Pr2O2Te in I4/mmm, (001) surface, ending in half a plane of Te over Pr, from the bulk band edges by HSE06 (remark: 4f levels left out) → ionization potential 6.38 eV
CoP in Pnma, (001) surface, ending in P over Co by r2SCAN → surface formation energy 1.27 J m-2